[rev-vdW-DF2] H-terminated Si(110) (apart from the reaction site), band of the bend of SiH bonded to Ge (mixed with the bend of SiH bonded to three Si; one mode per cell) at the reacting site after the step SiH3* → SiH* + H2(g) (at two bonded surface atoms (Ge-SiH3 and Ge-H)), 1.3 nm² per periodic cell (remark: not checked against measurements; the product may have lower forms): integrated IR absorption intensity per cell, polarised along the surface normal = 2.8 km/mol
[HSE06 (partly with r2SCAN force constants) + T-matrix and Boltzmann transport] 4H-SiC (P63mc), vacancy on C's site, 4H polytype, hexagonal (h) C site, charge +2, no free-carrier scattering, 1e20 defects/cm³ (remark: the same calculation in r2SCAN missed its lab check on dopants that give free carriers; the defect's scattering is probably a little low; from a small supercell, whose images affect the defect strongly; a lower structure may have been missed; this charge state may not be the stable one): lattice thermal conductivity perpendicular to the c axis at 300 K = 199 W m-1 K-1, κ_L ∥ c at 300 K = 173 W m-1 K-1
[r2SCAN+rVV10] SiH(NMe2)3 adsorbed on bare W(110), coverage 0.88 per nm², reacted: split into SiC6H18N3 (on W) and H (on W), 1 C-H bond opened (remark: this method missed its lab check; other products may be lower): adsorption energy of the reacted state relative to the gas-phase molecule (negative if exothermic) = -4.13 eV
[r2SCAN with semicore states] non-crystalline In–Ga–Zn oxide with [In]:[Ga]:[Zn] = 4:1:1, 12 Ga atoms, undefected host, quenched structure no. 2 (remark: such values missed their lab check; a learned potential made the glass): absolute gallium-71 quadrupolar coupling C_Q averaged over all gallium atoms = 17.4 MHz, average absolute ⁷¹Ga NQCC (C_Q) across the 7 sites bonded to 4 O atoms = 18.5 MHz, average absolute ⁷¹Ga NQCC (C_Q) across the 5 sites bonded to 5 O atoms = 15.7 MHz
[LDA] polar orthorhombic (space group No. 29) Hf0.5Zr0.5O2 co-substituted with Al (12.5% of cation sites) and Ti (6.25% of cation sites) plus compensating O-site vacancies (3.12% of O sites), cell and ions relaxed to zero stress, single Hf13Zr13Al4Ti2O62 SQS cell, single-domain state, 1 along the long axis, 3 along P measured from the fluorite phase (remark: not checked against measurements; a more distorted form of the stress-free polar phase is lower; uncertain, as one strain is very soft): piezoelectric strain coefficient d33 = -5.3 pm/V, piezoelectric strain coefficient d31 = -3.4 pm/V, piezoelectric strain coefficient d32 = -0.2 pm/V, piezoelectric strain coefficient d15 = -6.0 pm/V, piezoelectric strain coefficient d24 = 8.2 pm/V
[optB88-vdW//r2SCAN+rVV10] pristine amorphous Al2O3, reaction SiMe3(NMe2) → SiMe3* + NMe2* (SiMe3(NMe2) = (dimethylamino)trimethylsilane), in-plane cell area 1.11 nm² (remark: not checked against measurements; one patch of a glass that a learned potential made): ΔE_rxn (separated reactants → adsorbed products) = -2.21 eV
[r2SCAN] cobalt monosilicide (CoSi) (P2_13), unsupported 0.76-nm-thick nanosheet with (111) faces, made, Co-terminated upper face with the next Si layer 0.71 Å below the cut, dissimilar lower face, 12 atomic layers (remark: magnetic here, unlike the bulk, perhaps spuriously; functionals differ widely on its moments): electronic density of states at the Fermi energy, N(E_F) = 0.254 states/(eV atom)
[LAK on r2SCAN geometries] indium zinc oxide (amorphous, 1 In per 3 Zn), In atom (bonded to 6 O; 2.28 Å from the defect) at an O vacancy holding one H (charge -1; as H on metal; the missing O was bonded to 2 In and 2 Zn; nearest metals Zn at 1.8 Å, In at 2.0 Å, In at 2.3 Å, Zn at 2.4 Å and Zn at 3.3 Å) (remark: such values missed their lab check, which had only other elements; a learned potential made the glass; it may ionize in a larger cell; metals trap two of the electrons, and in HSE06 such forms are almost never as stable as charge +1): ¹¹⁵In nuclear quadrupole coupling constant (C_Q) = 209 MHz
[transition-state theory on optB88-vdW//r2SCAN+rVV10] amorphous SiO2 with 4.1 OH per 100 Å² of surface, bis(ethylbenzene)molybdenum adsorbed on a full inhibitor layer of acetic acid (bound by AcOH + OH* → C2H3O2* + H2O; 3.4 per nm²), less one molecule per cell,, supercell area 1.45 nm², p_gas = 10 Pa (remark: not checked against measurements; a structure isn't fully relaxed; one patch of a glass that a learned potential made; the slab has a lower form; with estimated vibrations): lg θ_eq for molecular adsorption at 250 °C, with no reactions considered = -6.2
[rev-vdW-DF2] atomic Cl adsorbed on clean Cu(100), θ = 0.99 nm⁻² (remark: the same calculation in r2SCAN+rVV10 missed its lab check): E_slab+ads − E_slab − E_ads,free = -3.57 eV, E_ad referenced to 0.5 Cl2 = -2.16 eV
[r2SCAN+rVV10 on rev-vdW-DF2 geometries] bare Au(111), ordered monolayer of the carboxylic acid C19H38O2 (R-COOH → RCOO* + ½ H2, R = octadecyl) (remark: this kind of calculation missed its lab check; without the herringbone reconstruction): optimal packing density among 3.92, 4.58 and 5.49 (lowest energy per molecule) = 5.49 molecules/nm²
[one-shot HSE06 on r2SCAN+rVV10 orbitals and geometries] a free-standing (111) film of 5 cation layers cut from non-polar orthorhombic (Pbcn) Hf0.5Zr0.5O2, indexed on a 4.9 × 5.7 × 5.2 Å cell, Hf and Zr in alternate planes, at +3% biaxial strain, bare (remark: not checked against measurements; it may have no barrier to the lower form; only metastable; the k-mesh can miss a band edge): ionisation potential at the positive polar surface = 7.53 eV, VBM depth below the vacuum level of the negative polar face = 7.62 eV, electron affinity (positive polarization face) = 2.19 eV, P− surface electron affinity = 2.28 eV, calculated energy gap (counting any surface states) = 5.34 eV
[ωB97M-V//r2SCAN+rVV10] a-HfO2 with 6.7 F/nm², reaction HfH3* + F* → Hf vacancy + HfH3F(g) at a top Hf atom (originally bonded to 5 F and 1 O), 1.19 nm² slab cell (remark: not checked against measurements; one patch of a glass that a learned potential made; the surface is metastable, as it has a lower form): desorption energy (E_des) of the etch product = 4.92 eV
[r2SCAN] an O vacancy holding one H in amorphous In-Ga-Zn oxide (In:Ga:Zn = 1:3:6), charge +1, with H bonded to Ga at 1.63 Å, Zn at 1.74 Å, and 2.73 Å from the nearest O (remark: a learned potential made the glass; this method's wavenumbers just missed their lab check): harmonic ν_max of H = 1707 1/cm, Bader charge of the hydrogen atom = -0.44 e
[ωB97M-V//ωB97X-D3(BJ)] gaseous Co(allyl)(CO)2⁺, cation of: (allyl)dicarbonylcobalt: spin degeneracy of the electronic ground state = 2
[PBE0-D3(BJ)//ωB97X-D3(BJ)] gas-phase dissociative ionization e⁻ + GeMe3(NEt2) → GeMe2(NEt2)⁺ + CH3 + 2 e⁻ (remark: not checked against measurements): thermodynamic threshold (T = 0 K) = 8.74 eV
[r2SCAN+rVV10] one Cu atom on suspended single-layer 1H-MoTe2 with one O substituting for Te on the upper side, adatom binding site reached from the lower side: Q_B(Cu) = 0.20 e, Hirshfeld spin population of Cu, N↑ − N↓ = 0.04 μ_B, net spin magnetization = 1 μ_B, closest Cu–Te distance = 2.44 angstrom, closest Cu–Mo distance = 2.80 angstrom
[harmonic transition-state theory on r2SCAN+rVV10//rev-vdW-DF2] dissociation of adsorbed CHCC to adsorbed CHC and C on the Si termination of PtSi(011) (cell with b < a < c) (remark: the same calculation in rev-vdW-DF2 missed its lab check on barriers; the surface itself rearranges): log10 k_fwd (s⁻¹) at 200 °C = -14.9, log10 k_fwd (s⁻¹) at 300 °C = -10.1, log10 k_fwd (s⁻¹) at 400 °C = -6.8, log10 of the reverse rate coefficient in s⁻¹ per surface site at 300 °C, for unit coverages of the reacting species = 0.8
[r2SCAN] amorphous form of InGaZnO4, In atom (bonded to 5 O; to 6 O without the defect; 3.50 Å from the defect) at an O vacancy holding one H (charge -1; as H on metal; the missing O was bonded to 1 In, 2 Ga and 1 Zn; nearest metals Ga at 2.0 Å, Zn at 2.0 Å, Ga at 2.2 Å, In at 2.4 Å and Zn at 3.3 Å) (remark: not checked against measurements; a learned potential made the glass; it may ionize in a larger cell; metals trap two of the electrons, and in HSE06 such forms are almost never as stable as charge +1; without the cell's charged background, about 0.2 eV higher per unit of positive charge; with the core hole its sign may differ): In 1s binding energy shift without final-state effects, relative to the In average in the defect-free film = 0.48 eV, ΔE_B(In 1s, initial state) with respect to the same site in the defect-free cell = 0.05 eV
[r2SCAN] zirconium(IV) oxide (ZrO2) (P4_2/nmc), interstitial manganese (Mn_i) (remark: this charge state isn't settled): nearest-neighbour Mn–O distance, charge state +7 = 1.78 angstrom, nearest-neighbour Mn–O distance, charge state +6 = 1.83 angstrom, nearest-neighbour Mn–O distance, charge state +4 = 1.85 angstrom, nearest-neighbour Mn–O distance, charge state -1 = 2.08 angstrom
[rev-vdW-DF2] H-transfer step from adsorbed CCH2CHC to the Rh(211) surface, CCH2CHC* → CCHCHC* + H* (remark: this method missed its lab check): E_a from the adsorbed reactant = 0.63 eV
[r2SCAN + T-matrix and Boltzmann transport] wurtzite aluminium nitride (P6_3mc), phosphorus incorporated on the aluminum sublattice (P_Al), uncharged defects, mean over crystal directions (remark: this method missed its lab check): number density of defects degrading the 300 K lattice thermal conductivity by 10% = 3.5e+18 cm⁻³, number density of defects degrading the 300 K lattice thermal conductivity by 50% = 5.9e+19 cm⁻³
[r2SCAN+rVV10//rev-vdW-DF2] the reaction CH2CHC* + O* → CH2CC* + OH* on Ir(211) (remark: not checked against measurements): energy of reaction with all species adsorbed separately = -0.18 eV
[LAK on r2SCAN geometries] non-crystalline In–Ga–Zn oxide with [In]:[Ga]:[Zn] = 2:1:1, In atom (bonded to 5 O; to 6 O without the defect; 3.95 Å from the defect) at interstitial H (charge -1; as a hydroxyl; nearest metals Ga at 2.4 Å, In at 2.5 Å, In at 2.6 Å, Zn at 2.7 Å and In at 3.0 Å) (remark: such values missed their lab check, which had only other elements; a learned potential made the glass; it may ionize in a larger cell; metals trap two of the electrons, and in HSE06 such forms are almost never as stable as charge +1): ¹¹⁵In nuclear quadrupole coupling constant (C_Q) = -143 MHz
[HSE06 on r2SCAN+rVV10 geometries] 5-layer stack of WS2 in AbA BaB AcA CaC AcA stacking, site order: bottom to top, uppercase = anion (remark: not checked against measurements): calculated energy gap = 1.69 eV
[HSE06 + Boltzmann transport with a constant mean free path] potassium mercury arsenide (KHgAs) (P6_3/mmc), r²SCAN geometry (remark: the same calculation in r2SCAN missed its lab check; without dispersion, so weakly bound layers or chains may lie too far apart; its Fermi surface is small, so slight doping could change this greatly; it has a gap, or nearly one, in some functional, so may be no metal; the mean Hall coefficient's sign depends on the scattering that is assumed; may not be converged; so anisotropic that a polycrystal's value can lie far from the mean): ordinary Hall coefficient R_0 at 295 K in a weak field parallel to a (negative for electron-like carriers) = 797 ×10⁻¹⁰ m³/C, ordinary part of the weak-field Hall coefficient at 295 K for H//c (R_H < 0 if electron-like) = -933 ×10⁻¹⁰ m³/C, ordinary Hall effect (OHE) coefficient averaged over orientations at 295 K (weak field, negative for electrons) = 220 ×10⁻¹⁰ m³/C
[ωB97X-D3(BJ)] gaseous SiMe(CF3), name: methyl(trifluoromethyl)silicon: zero point energy (ZPE) = 1.358 eV
[r2SCAN+rVV10 with HSE06 band edges + a hydrogenic model with r2SCAN's band mass] cubic indium monophosphide (F-43m), interstitial aluminum (Al_i) (remark: a lower state may be missing): transition level ε(0/+1) measured from the VBM = 1.41 eV, donor ionization energy (0/+1) = 0.01 eV
[ωB97M-V//r2SCAN+rVV10] MgF2(110), reaction Mg* + 2 F* + 2 CO(g) → Mg vacancy + MgF2(CO)2(g) at a top Mg atom (originally bonded to 5 F), 1.58 nm² cell (remark: not checked against measurements): overall reaction energy per atom removed = 5.18 eV
[ωB97X-D3(BJ)] gaseous SiH(NMe2)2, name: bis(dimethylamido)hydridosilicon: Hirshfeld charge q(Si) = 0.26 e, Hirshfeld charge on the terminal H atom bonded to the central Si = -0.09 e, min. Hirshfeld charge, single NMe2 ligand = -0.10 e, highest charge on one dimethylamino ligand from Hirshfeld population analysis = -0.07 e, Hirshfeld spin population ρ_spin(Si) = 0.67, unpaired spin population on the terminal H of the central Si from Hirshfeld analysis = 0.08
[ωB97X-D3(BJ)] exchange reaction Al(CH3)3(g) + BH3(g) → AlH(CH3)2(g) + BH2CH3(g): length of the newly formed Al–H bond in the first product = 1.59 angstrom, BO_Mayer(Al–H) of the new bond in product 1 = 0.94, first product's Hirshfeld charge on aluminum = 0.55 e, B-C distance (new bond, second product) = 1.56 angstrom, Mayer bond order of the new B-C bond in the second product = 1.16, Hirshfeld charge at the B center of the second product = 0.18 e
[ωB97X-D3(BJ)] gas-phase abstraction reaction of SiF4 with SiH3 to give SiF3 and SiH3F: bond length r(Si–F) (reactant 1, reacting bond) = 1.57 angstrom, Mayer bond order of the reacting Si-F bond in the first reactant = 1.20, Hirshfeld charge q_Si in reactant 1 = 0.69 e